Formula, Symmetry, Case, Functional, Nearest Ar–Ti separation [Å], Nearest Ar–N separation [Å], Ar offset from the closest perfect-lattice N position (a vacancy) [Å]
TiN, "Fm-3m, #225", "Ar bound to the N vacancy, Ar coordination: 6 Ti + 12 N", DFT-r2SCAN, 2.43, 2.98, 0.00